DFT results

r2SCAN+rVV10 predicts that Pca2_1 HfO$_{2}$:W with 6.25% W and 3.12% charge-compensating vacancies, both on the cation sublattice (no applied stress, one SQS realization with cell contents Hf$_{29}$W$_{2}$O$_{64}$) (remark: not checked against measurements) has a bulk modulus (Voigt–Reuss–Hill average) of 197 GPa and an arithmetic mean of the Voigt and Reuss shear moduli of 109 GPa.
hybrid DFT (HSE06) gives Nb- and N-doped o-Hf$_{0.5}$Zr$_{0.5}$O$_{2}$ (Pca2₁), Nb on 6.25% of cation sites and N on 3.12% of anion sites (no applied stress, one SQS realization with cell contents Hf$_{15}$Zr$_{15}$Nb$_{2}$O$_{62}$N$_{2}$) (remark: not checked against measurements) a bulk modulus (Voigt–Reuss–Hill average) of 207 GPa and an arithmetic mean of the Voigt and Reuss shear moduli of 112 GPa.
r2SCAN+rVV10 predicts that monoclinic HfO$_{2}$ of space group P21/c doped with La (6.25% of cation sites) and Al (6.25% of cation sites), compensated by vacancies on 3.12% of O sites (no applied stress, one SQS realization with cell contents Hf$_{28}$La$_{2}$Al$_{2}$O$_{62}$) (remark: not checked against measurements) has a bulk modulus (Voigt–Reuss–Hill average) of 169 GPa and an arithmetic mean of the Voigt and Reuss shear moduli of 79 GPa.
r2SCAN+rVV10 gives tetragonal (P42/nmc) ZrO$_{2}$ co-doped with Y on 6.25% and Ge on 3.12% of the cation sites, with compensating vacancies on 1.56% of the O sites (no applied stress, one SQS realization with cell contents Zr$_{29}$Y$_{2}$GeO$_{63}$) (remark: not checked against measurements) a bulk modulus (Voigt–Reuss–Hill average) of 201 GPa and an arithmetic mean of the Voigt and Reuss shear moduli of 72 GPa.
r2SCAN+rVV10 gives polar orthorhombic (Pca21) ZrO2 with N on 1.56% of the anion sites and F on 1.56% of the anion sites (no applied stress or strain, modeled with a Zr$_{32}$O$_{62}$NF cell) (remark: not checked against measurements) a bulk modulus (Voigt–Reuss–Hill average) of 213 GPa and an arithmetic mean of the Voigt and Reuss shear moduli of 109 GPa.
DFT (r2SCAN) gives aluminum- and yttrium-doped Pca2_1 Hf$_{0.5}$Zr$_{0.5}$O$_{2}$ with the two dopants on 6.25% and 6.25% of the cation sites respectively and 3.12% of the O sites vacant for charge compensation (no applied stress, one SQS realization with cell contents Hf$_{14}$Zr$_{14}$Al$_{2}$Y$_{2}$O$_{62}$) (remark: not checked against measurements; uncertain, as one strain is very soft) a bulk modulus (Voigt–Reuss–Hill average) of 198 GPa and an arithmetic mean of the Voigt and Reuss shear moduli of 80 GPa.
DFT (r2SCAN) predicts that Al- and F-doped o-ZrO$_{2}$ (Pca2₁), Al on 3.12% of cation sites and F on 1.56% of anion sites (no applied stress, one SQS realization with cell contents Zr$_{31}$AlO$_{63}$F) (remark: not checked against measurements) has a bulk modulus (Voigt–Reuss–Hill average) of 197 GPa and an arithmetic mean of the Voigt and Reuss shear moduli of 101 GPa.
r2SCAN+rVV10 predicts that monoclinic (P21/c) Hf0.75Zr0.25O2 with Ga on 6.25% of the cation sites and compensating vacancies on 1.56% of the O sites (stress-free, one quasi-random Hf23Zr7Ga2O63 cell) (remark: not checked against measurements) has a bulk modulus (Voigt–Reuss–Hill average) of 189 GPa and an arithmetic mean of the Voigt and Reuss shear moduli of 93 GPa.
r2SCAN+rVV10 gives aluminum- and cerium-doped Pca2_1 Hf$_{0.5}$Zr$_{0.5}$O$_{2}$ with the two dopants on 6.25% and 3.12% of the cation sites respectively and 1.56% of the O sites vacant for charge compensation (no applied stress, one SQS realization with cell contents Zr$_{15}$Hf$_{14}$Al$_{2}$CeO$_{63}$) (remark: not checked against measurements) a bulk modulus (Voigt–Reuss–Hill average) of 204 GPa and an arithmetic mean of the Voigt and Reuss shear moduli of 99 GPa.
DFT (LDA) predicts that polar orthorhombic (Pca21) ZrO2 with Nb on 3.12% of the cation sites and N on 1.56% of the anion sites (stress-free, one quasi-random Zr31NbO63N cell) (remark: not checked against measurements) has a bulk modulus (Voigt–Reuss–Hill average) of 225 GPa and an arithmetic mean of the Voigt and Reuss shear moduli of 110 GPa.
r2SCAN+rVV10 gives monoclinic (P21/c) HfO2 with Al on 6.25% of the cation sites, compensating vacancies on 1.56% of the O sites and uncompensated vacancies on 1.56% of the O sites (stress-free, one quasi-random Hf30Al2O62 cell) (remark: not checked against measurements) a bulk modulus (Voigt–Reuss–Hill average) of 192 GPa and an arithmetic mean of the Voigt and Reuss shear moduli of 94 GPa.
DFT (r2SCAN) predicts that polar orthorhombic (Pca21) ZrO2 with N on 3.12% of the anion sites and F on 3.12% of the anion sites (no applied stress or strain, modeled with a Zr$_{32}$O$_{60}$N$_{2}$F$_{2}$ cell) (remark: not checked against measurements) has a bulk modulus (Voigt–Reuss–Hill average) of 208 GPa and an arithmetic mean of the Voigt and Reuss shear moduli of 105 GPa.
DFT (r2SCAN) gives polar orthorhombic (Pca21) Hf0.5Zr0.5O2 with Te on 12.5% of the cation sites (stress-free, one quasi-random Hf14Zr14Te4O64 cell) (remark: not checked against measurements) a bulk modulus (Voigt–Reuss–Hill average) of 195 GPa and an arithmetic mean of the Voigt and Reuss shear moduli of 100 GPa.
DFT (LDA) predicts that HfO$_{2}$:(Sc,Nb) in the polar Pca2₁ phase, on 6.25% and 6.25% of cation sites respectively (no applied stress, one SQS realization with cell contents Hf$_{28}$Sc$_{2}$Nb$_{2}$O$_{64}$) (remark: not checked against measurements) has a bulk modulus (Voigt–Reuss–Hill average) of 233 GPa and an arithmetic mean of the Voigt and Reuss shear moduli of 118 GPa.
hybrid DFT (HSE06) gives polar orthorhombic (Pca21) ZrO2 with La on 12.5% of the cation sites and F on 6.25% of the anion sites (stress-free, one quasi-random Zr28La4O60F4 cell) (remark: not checked against measurements) a bulk modulus (Voigt–Reuss–Hill average) of 175 GPa and an arithmetic mean of the Voigt and Reuss shear moduli of 87 GPa.
DFT-PBEsol predicts that polar o-ZrO$_{2}$ with 6.25% of the cations replaced by Gd and 1.56% of the O sites left vacant as compensation (no applied stress, one SQS realization with cell contents Zr$_{30}$Gd$_{2}$O$_{63}$) (remark: not checked against measurements) has a bulk modulus (Voigt–Reuss–Hill average) of 207 GPa and an arithmetic mean of the Voigt and Reuss shear moduli of 93 GPa.
DFT (r2SCAN) predicts that Nb- and N-doped o-HfO$_{2}$ (Pca2₁), Nb on 12.5% of cation sites and N on 6.25% of anion sites (no applied stress, one SQS realization with cell contents Hf$_{28}$Nb$_{4}$O$_{60}$N$_{4}$) (remark: not checked against measurements) has a bulk modulus (Voigt–Reuss–Hill average) of 219 GPa and an arithmetic mean of the Voigt and Reuss shear moduli of 116 GPa.
r2SCAN+rVV10 gives HfO$_{2}$:(Al,Ta) in the polar Pca2₁ phase, on 12.5% and 12.5% of cation sites respectively (no applied stress, one SQS realization with cell contents Hf$_{24}$Al$_{4}$Ta$_{4}$O$_{64}$) (remark: not checked against measurements; uncertain, as one strain is very soft) a bulk modulus (Voigt–Reuss–Hill average) of 133 GPa and an arithmetic mean of the Voigt and Reuss shear moduli of 83 GPa.
r2SCAN+rVV10 predicts that monoclinic (P21/c) ZrO2 with La on 12.5% of the cation sites and compensating vacancies on 3.12% of the O sites, with the dopants clustered on neighbouring sites (no applied stress or strain, modeled with a Zr$_{28}$La$_{4}$O$_{62}$ cell) (remark: not checked against measurements; a more distorted form of the stress-free monoclinic phase is lower) has a bulk modulus (Voigt–Reuss–Hill average) of 166 GPa and an arithmetic mean of the Voigt and Reuss shear moduli of 75 GPa.
DFT-PBEsol predicts that yttrium- and gallium-doped Pca2_1 Hf$_{0.5}$Zr$_{0.5}$O$_{2}$ with the two dopants on 3.12% and 3.12% of the cation sites respectively and 1.56% of the O sites vacant for charge compensation (no applied stress, one SQS realization with cell contents Hf$_{15}$Zr$_{15}$YGaO$_{63}$) (remark: not checked against measurements) has a bulk modulus (Voigt–Reuss–Hill average) of 208 GPa and an arithmetic mean of the Voigt and Reuss shear moduli of 97 GPa.
r2SCAN+rVV10 predicts that Hf$_{0.5}$Zr$_{0.5}$O$_{2}$ (Pca2₁) doped with Ge at 9.38% of the cation sublattice (no applied stress, one SQS realization with cell contents Zr$_{15}$Hf$_{14}$Ge$_{3}$O$_{64}$) (remark: not checked against measurements; uncertain, as one strain is very soft) has a bulk modulus (Voigt–Reuss–Hill average) of 192 GPa and an arithmetic mean of the Voigt and Reuss shear moduli of 89 GPa.
DFT-PBEsol predicts that polar orthorhombic (Pca21) Hf0.5Zr0.5O2 with Al on 3.12% of the cation sites and F on 1.56% of the anion sites (stress-free, one quasi-random Zr16Hf15AlO63F cell) (remark: not checked against measurements) has a bulk modulus (Voigt–Reuss–Hill average) of 206 GPa and an arithmetic mean of the Voigt and Reuss shear moduli of 104 GPa.
hybrid DFT (HSE06) predicts that polar o-ZrO$_{2}$ with 9.38% of the cations replaced by Pb and 4.69% of the O sites left vacant as compensation (no applied stress, one SQS realization with cell contents Zr$_{29}$Pb$_{3}$O$_{61}$) (remark: not checked against measurements) has a bulk modulus (Voigt–Reuss–Hill average) of 153 GPa and an arithmetic mean of the Voigt and Reuss shear moduli of 78 GPa.
DFT (LDA) gives polar o-Hf$_{0.5}$Zr$_{0.5}$O$_{2}$ with 18.8% of the cations replaced by Lu and 4.69% of the O sites left vacant as compensation (no applied stress, one SQS realization with cell contents Hf$_{13}$Zr$_{13}$Lu$_{6}$O$_{61}$) (remark: not checked against measurements; the polar phase is strongly distorted) a bulk modulus (Voigt–Reuss–Hill average) of 222 GPa and an arithmetic mean of the Voigt and Reuss shear moduli of 89 GPa.